1. ZnTe(110) deposited on MnO(100), fit 2: r2SCAN+rVV10 work of separation 0.367 J/m², shortest distance across 3.11 Å, interface dipole -0.0267 eV